Calculated properties

| formula | case | functional | remark | result |
|---|---|---|---|---|
| Si28B6P4O75 model of BPSG with three B and two P for every 14 Si | one Ar atom, bottleneck of a single cell, ring of 7 Si + 1 B + 8 O, center 1.64 Å from nearest unperturbed host atom, min. contact Ar–B 2.52 Å | PBE0-D3(BJ) on r²SCAN+rVV10 geometries | not checked against measurements; the glass is a bond-switching model | ETS − E_gas for permeation (TS: highest point of the easiest path through the glass, gas: free-gas reference state) 1.75 eV; migration barrier from the lowest-energy site to the highest saddle point on the most favorable path through the glass 1.96 eV |
| reaction HI* + O* → OH* + I* on Al/Sc-terminated Al3Sc(111) | - | harmonic transition-state theory on r²SCAN+rVV10//rev-vdW-DF2 | the same calculation in rev-vdW-DF2 missed its lab check on barriers | log10(kf/s⁻¹) at 200 °C, per site at unit coverages 10.4; log10(kf/s⁻¹) at 300 °C, per site at unit coverages 10.6; log10(kf/s⁻¹) at 400 °C, per site at unit coverages 10.8; common logarithm of the rate constant of the back reaction in s⁻¹ per site, at 300 °C and unit coverages 4.7 |
| bare Ru(0001) surface | TiCl4 adsorbed on a full inhibitor layer of acetic acid (bound by AcOH → C2H3O2* + ½ H2; 7.6 per nm²), less one molecule per cell,, supercell area of 1.57 nm² | r²SCAN+rVV10 | - | shortest distance from the molecule's Cl to an inhibitor's H 2.93 Å; z(Ti, precursor) − z(top heavy atom, undisturbed layer) 3.7 Å; net Bader charge on the adsorbed molecule -0.40 e |
| 180° (010) wall between ferroelectric domains of Pca21 orthorhombic ZrO2 | with the tetragonal pattern reversed and the polar layers in register, which is locally Pbca, strained across the polar axis by 0% along a and +3% along b | LDA on r²SCAN+rVV10 geometries | not checked against measurements | areal energy density of the domain wall -3.3 mJ/m²; areal energy barrier for the whole domain wall to move by one step, oxygen not leaving its cation tetrahedron 443.9 mJ/m² |